When a film with its surfaces parallel to the (010) planes of NiFeB (~8 Å thick ({100} of the parent tetragonal lattice), outermost Fe replaced by Mn) is calculated with PBEsol, the vacuum work function is 3.9 eV.

We ran PBEsol on the TaHf₂C₃ (001) surface (I4/mmm) (13.7-Å-thick slab) and found that its vacuum work function is 3.4 eV.

We ran LDA on the TlNi₂S₂ (100) surface (I4/mmm) (3.7-Å-thick slab) and found that its vacuum work function is 4.8 eV.

When a neutral antimony vacancy in a sheet of BiSbSeTe₂ (supercell size: 20 atoms) is calculated with HSE06 (remark: doubtful: the cell, or its vacuum, may be too small for this result), the vacuum work function is 5.5 eV.

When an atomically thin sheet of WTaS₄ (Cm) (2L) is calculated with rev-vdW-DF2, the vacuum work function is 5.9 eV.

We ran PBEsol on the TiHfC (112̄0) surface (R3m) (4.7-Å-thick slab) and found that its vacuum work function is 3.4 eV.

When the GaPd₂Sb (100) surface (Pmn2₁) (3.7-Å-thick slab) is calculated with r2SCAN, the vacuum work function is 4.5 eV.

We ran PBE on the (010) surface of trisilver tetroxide (Ag₃O₄) (P2₁/c) (9.2-Å-thick slab) and found that its vacuum work function is 6.1 eV.

We ran LDA on the CuSrBaO₃ (010) surface (Imm2) (4.0-Å-thick slab) and found that its vacuum work function is 3.4 eV.

When the (100) surface of ε-Cu3Sn (Pmmn) (6.4 Å film) is calculated with PBEsol, the vacuum work function is 4.7 eV.

When the TiHf₂CN₂ (110) surface (I4/mmm) (8.9-Å-thick slab) is calculated with r2SCAN+SOC, the vacuum work function is 2.6 eV.

We ran LDA on the Pd₄Se (001) surface (P4̄2₁c) (8.5-Å-thick slab) and found that its vacuum work function is 5.1 eV.

When As substituting for S (site 1 of 5) in a sheet of Hf2Zr3S10 (10% As) is calculated with r2SCAN, the vacuum work function is 6.3 eV.

When a film with its surfaces parallel to the (001) planes of columbium carbide (NbC) (thickness ≈ 9 Å, Hf substituted for the outermost Nb) is calculated with PBE, the vacuum work function is 3.5 eV.

We ran PBE on the (101) surface of Co2NiSi6 (I4/mmm) (7.4 Å film) and found that its vacuum work function is 4.9 eV.

When a (10-10) film of ScAgGe (about 8 Å thick (on the ordered crystal's own axes), with Cd for the outermost Ag) is calculated with LDA, the vacuum work function is 4.5 eV.